Calculated properties

compound & system & functional & remark & infrared intensity per cell for polarization perpendicular to the surface [km/mol] \\
\hline
hydroxylated α-cristobalite SiO2(101) (single silanols, 4.9 OH/nm²) & band of the Si-O stretch of OH bonded to Si (mixed with the motion of the slab's own bonds; 3 modes per cell) at the reacting site after the step O-H* + HfI4 → O-HfI3* + HI, A_cell = 1.6 nm² & r²SCAN+rVV10 & not checked against measurements; the product may have lower forms & 42 \\